Computed values

crystal & case & theory & remark & result \\
\hline
single aluminum vacancy near the interface of fully strained Al$_{0.5}$Ga$_{0.5}$N on (0001)-oriented GaN & 1.0 Å into Al$_{0.5}$Ga$_{0.5}$N from interface 2, N-face GaN (000$\bar{1}$) / Al$_{0.5}$Ga$_{0.5}$N, 4-fold N coordination & TASK & one site in one model; one charge is only metastable; the defect moves or rebonds away from this site; a broken-symmetry spin state; the same calculation in HSE06 missed its lab check & transition level above valence band of GaN (+2/+1) -0.31 eV \\
O vacancy with 2 N in place of 2 O beside it near the interface of SiO2 on the polar faces of GaN & 0.7 Å from the Ga-face GaN (0001) interface (interface 1) into the amorphous SiO$_{2}$ & TASK & one site in one model; one charge is only metastable; involves a charge at which two N have bonded as N2 or its anion; includes a wider rearrangement of the stack; its depth differs with its charge; the same calculation in HSE06 missed its lab check & transition level above valence band of GaN (+4/+3) -0.33 eV \\
an N vacancy near the interface of Al2O3 on GaN(0001) & 0.9 Å into the GaN from interface 2, the N face, (000-1), of GaN against Al2O3 & HSE & one site in one model; a metastable level; a lower state of another sort isn't counted; this method missed its lab check & transition level above valence band of GaN (+3/+2) 0.83 eV \\
carbon on the gallium site near the interface of Si$_{3}$N$_{4}$ on polar-face GaN & distance from interface 1 0.5 Å, within GaN, (0001) Ga-face in contact with Si$_{3}$N$_{4}$ & r²SCAN & one site in one model; one charge is only metastable; the same calculation in HSE06 missed its lab check & transition level above valence band of GaN (+1/0) 2.63 eV \\
an N vacancy near the interface of HfO2 on GaN(0001) & 1.5 Å into the GaN from interface 1, the Ga face, (0001), of GaN against HfO2 & HSE & one site in one model; a metastable level; this method missed its lab check & transition level above valence band of GaN (0/-1) 2.64 eV \\
oxygen vacancy near the Al$_{2}$SiO$_{5}$/GaN(0001) interface & Al$_{2}$SiO$_{5}$/GaN interface #1 (Ga-polar, (0001)), 2.6 Å on the amorphous Al$_{2}$SiO$_{5}$ side, bonded to 2 Si & TASK & one site in one model; a metastable level in HSE06; a nearby site is lower; a lower state of another sort isn't counted; not converged with the cell's size; the same calculation in HSE06 missed its lab check & transition level above valence band of GaN (+1/0) 1.51 eV \\